SrTiSi3O9 [#188] by r²SCAN shifted to the HSE06 gap → RI at 589 nm (polarization ⊥ c) 1.74, index of refraction along c at a wavelength of 589 nm 1.76
Rb3Cr(O2)4 [#121] by r²SCAN shifted to the HSE06 gap → RI at 589 nm (polarization ⊥ c) 1.79, index of refraction along c at a wavelength of 589 nm 1.81
Ra2ScO3Cl [#129] by r²SCAN shifted to the HSE06 gap → RI at 589 nm (polarization ⊥ c) 1.94, index of refraction along c at a wavelength of 589 nm 1.97
AgMnV2O7 [#5] by r²SCAN+U shifted to the HSE06 gap → refractive index n at 23° from [100] (λ = 589 nm) 2.25, RI at 589 nm (along b) 2.64, principal index of refraction at λ = 589 nm with vibration direction 40° from c 2.94